{"compound": "amorphous InGaZnO4 (cooled at 270 K/ps)", "system": "Zn atom (bonded to 4 O; 3.84 Å from the defect) at interstitial H (charge -1; as H on metal; nearest metals Zn at 1.7 Å, In at 2.0 Å, Zn at 2.1 Å, Ga at 2.7 Å and Ga at 3.4 Å)", "method": "DFT (r2SCAN)", "remark": "such values missed their lab check; a learned potential made the glass; usually not the lowest form at this charge", "quadrupole coupling C_Q of ⁶⁷Zn [MHz]": 26.2, "field-gradient asymmetry η": 0.80}